First-principles data

a-InGaZnO4 model prepared by cooling at 3 K/ps, hydroxyl's H at interstitial H (charge +1)
functional: LAK on r²SCAN geometries
remark: such values missed their lab check, which had only other elements; a learned potential made the glass; some sites include a lasting rearrangement of the glass
size of the quadrupole coupling C_Q of ²H (mean over 26 sites): 0.233 MHz
size of the quadrupole coupling C_Q of ²H (lowest of 26 sites): 0.140 MHz
size of the quadrupole coupling C_Q of ²H (highest of 26 sites): 0.300 MHz
scatter (1σ) of the size of the quadrupole coupling C_Q of ²H (over 26 sites): 0.041 MHz
size of the quadrupole coupling C_Q of ²H (mean over the 4 sites where its O is bonded to 2 In and 1 Zn): 0.270 MHz
size of the quadrupole coupling C_Q of ²H (mean over the 3 sites where its O is bonded to 1 In and 1 Ga): 0.209 MHz

SiCl4 on clean monoclinic HfO2(-111), associative (non-dissociative) adsorption at 0.76 nm⁻²
functional: ωB97M-V//r²SCAN+rVV10
remark: not checked against measurements; at best metastable, as a reacted form is lower in r2SCAN+rVV10
adsorption energy (negative if bound): -1.92 eV